{"formula": "aqueous InCl₂(H₂O)-AsH₂ + OH⁻ reaction (In–As cleavage, InAs cluster model)", "case": "1 M etchant, +3 explicit H2O, hydrolytic cleavage", "xc": "r²SCAN-D4/SMD//B3LYP-D4", "remark": "this method missed its lab check; in ωB97M-V/SMD it lies below a neighboring minimum, so is no barrier from that side; includes the metal's uptake of water; the metal may hold too few waters", "G(TS2) − G(separated reactants) for the In–As bond-breaking step at 25 °C [kJ mol⁻¹]": 4.5}
{"formula": "Mo-N bond-breaking reaction in wet etching of an oxidized molybdenum nitride surface (modeled as the cluster MoO₂(OH)-NHMoO₂OH) by aqueous H₃PO₄", "case": "3 additional explicit water molecules, 1 M etchant, pathway in which the metal first binds the incoming group", "xc": "PBE0-D3(BJ)/SMD//B3LYP-D4", "remark": "this method missed its lab check; in ωB97M-V/SMD it lies below a neighboring minimum, so is no barrier from that side; includes the metal's uptake of water; the metal may hold too few waters; forms with a further bridge, which can be much lower, were left out", "ΔG of TS2 vs. separated reactants (H transfer, 25 °C) [kJ mol⁻¹]": -17.0}
{"formula": "the aqueous cleavage of the V-O bond of VO(OH)2-OVO(OH)2 (a cluster model of V2O5) by F⁻", "case": "3 further explicit waters, etchant at 1 mol/L, a path on which the metal first binds the new group", "xc": "ωB97M-V/SMD//B3LYP-D4", "remark": "this method missed its lab check; the vibrations don't confirm a saddle; includes the metal's uptake of water; the metal may hold too few waters; forms with a further bridge, which can be much lower, were left out", "G(TS2) − G(separated reactants) for the V–O bond-breaking step at 25 °C [kJ mol⁻¹]": 19.8}
{"formula": "H₂O₂(aq) oxidation of the Si–C bond of the SiC or SiCO cluster model Si(OH)₂F–CH₂SiH₃", "case": "explicit solvation by 3 extra waters, 1 molar etchant, oxidation in more than one elementary step", "xc": "ωB97M-V/SMD//B3LYP-D4", "remark": "this method missed its lab check; probably too high, as this functional overestimates saddles with a long O-O bond", "ΔG of TS2 relative to the separated reactants (C–O formation, Si–C and O–O cleavage, H transfer, 25 °C) [kJ mol⁻¹]": 143.9}
{"formula": "H₃PO₄-assisted hydrolysis of the Si–N bond in the silicon nitride cluster model Si(NHSiH₃)₂F-NHSiH₃ in aqueous solution", "case": "1 M etchant, 3 more waters treated explicitly, associative channel", "xc": "LC-ωPBE-D3(BJ)/SMD//B3LYP-D4", "remark": "this method missed its lab check", "ΔG of TS2 vs. separated reactants (H transfer, 25 °C) [kJ mol⁻¹]": 29.5, "ΔG(IM2) relative to isolated reactants (adduct, T = 25 °C) [kJ mol⁻¹]": 1.7, "free energy of the H-transfer transition state TS3 relative to the isolated reactants at 25 °C [kJ mol⁻¹]": 28.8}
{"formula": "Ge-O bond breaking by F⁻(aq) in SiGe modeled as a Ge(SiH₃)₃-OH cluster", "case": "1 M etchant, 3 more waters treated explicitly, associative channel", "xc": "ωB97M-V/C-PCM//B3LYP-D4", "remark": "this method missed its lab check; in ωB97M-V/SMD it lies below a neighboring minimum, so is no barrier from that side", "ΔG of TS2 vs. separated reactants (H transfer, 25 °C) [kJ mol⁻¹]": 60.7, "ΔG(isolated reactants → TS3) at 25 °C with Ge-O bond breaking and H transfer in TS3 [kJ mol⁻¹]": 73.0}
{"formula": "aqueous cleavage of the Si-O bond of Si-OH at a corner of the cage Si4O6, whose other corners bear H (a cluster model of SiO2) by water (helped by H3PO4)", "case": "1 M etchant, 3 more waters treated explicitly, associative channel", "xc": "r²SCAN-D4/SMD//B3LYP-D4", "remark": "this method missed its lab check; in ωB97M-V/SMD it lies below a neighboring minimum, so is no barrier from that side; a structure keeps a stray imaginary mode", "relative Gibbs energy of TS2 (2 H transfers, 25 °C, separated reactants = 0) [kJ mol⁻¹]": 43.3}
{"formula": "the aqueous cleavage of the Si-O bond of Si(GeH3)3-OH (a cluster model of SiGe) by HF with H3O⁺", "case": "3 further explicit waters, etchant at 1 mol/L, its parts already together, associative path", "xc": "LC-ωPBE-D3(BJ)/SMD//B3LYP-D4", "remark": "this method missed its lab check; no saddle was found, so a constrained structure stands in for it", "G(TS2) − G(separated reactants) for the Si–O bond-breaking step at 25 °C [kJ mol⁻¹]": 45.1}
{"formula": "aqueous reaction of the F⁻ ion with BF₂-OSi(OH)₃ (a cluster representing borosilicate glass) that breaks the B-O bond", "case": "1 M etchant, 3 more waters treated explicitly, associative channel", "xc": "ωB97M-V/C-PCM//B3LYP-D4", "remark": "this method missed its lab check; the vibrations don't confirm a saddle", "Gibbs energy of the second transition state relative to the separated reactants (B-F forms, B-O breaks and H transfer, 25 °C) [kJ/mol]": 11.9}
{"formula": "aqueous H₃PO₄ attack breaking the Si-O bond of Si(CF₃)(OH)₂-OSiH₃ (cluster model of a low-k dielectric film or a silane monolayer)", "case": "1 M etchant, 3 more waters treated explicitly, associative channel", "xc": "r²SCAN-D4/SMD//B3LYP-D4", "remark": "this method missed its lab check; in ωB97M-V/SMD it lies below a neighboring minimum, so is no barrier from that side", "ΔG of TS2 vs. separated reactants (H transfer, 25 °C) [kJ mol⁻¹]": 28.1}
{"formula": "the aqueous cleavage of the Si-O bond of Si(OH)2F-OSi(OH)3 (a cluster model of SiO2) by water", "case": "6 further explicit waters, in pure water, associative path", "xc": "PBE0-D3(BJ)/SMD//B3LYP-D4", "remark": "this method missed its lab check; in ωB97M-V/SMD it lies below a neighboring minimum, so is no barrier from that side", "ΔG of TS2 vs. separated reactants (H transfer, 25 °C) [kJ mol⁻¹]": 26.7, "Gibbs free energy of the fourth transition state (Si-O bond cleavage) relative to the separated reactants at 25 °C [kJ mol⁻¹]": 36.5}
{"formula": "HF-mediated Ge–O cleavage of Ge(OH)₃-OSiH₃ in water (cluster model for the oxide of SiGe)", "case": "1 M etchant, 2 more waters treated explicitly, associative channel", "xc": "ωB97M-V/SMD//B3LYP-D4", "remark": "this method missed its lab check; in ωB97M-V/SMD it lies below a neighboring minimum, so is no barrier from that side", "ΔG of TS2 vs. separated reactants (H transfer, 25 °C) [kJ mol⁻¹]": 22.6}
{"formula": "HF/HCl etching of the Si–O bond of Si(OH)₂–O in the cyclic cluster Si(OH)₂O(SiH₂O) modelling strained SiO₂, in aqueous solution", "case": "3 extra explicit H2O, [preassociated etchant] = 1 M, associative mechanism", "xc": "LC-ωPBE-D3(BJ)/SMD//B3LYP-D4", "remark": "this method missed its lab check; no saddle was found, so a constrained structure stands in for it; in ωB97M-V/SMD it lies below a neighboring minimum, so is no barrier from that side", "G(TS2) − G(separated reactants) for Si–O bond breaking with H transfer at 25 °C [kJ mol⁻¹]": -22.7}
{"formula": "SiH₂(OH)–GeH₃ + H2O (aqueous Si–Ge cleavage assisted by H₃PO₄, SiGe cluster model)", "case": "direct reaction in 1 M etchant without forming an adduct, 3 extra explicit solvent waters", "xc": "LC-ωPBE-D3(BJ)/SMD//B3LYP-D4", "remark": "this method missed its lab check; in ωB97M-V/SMD it lies below a neighboring minimum, so is no barrier from that side", "ΔG of TS2 vs. separated reactants (H transfer, 25 °C) [kJ mol⁻¹]": 80.3}